DFT results

Crystal & Space group & Theory & Calculated band gap [eV] \\
\hline
GaAl(PO$_{4}$)$_{2}$ & C2 & HSE06 & 7.0 \\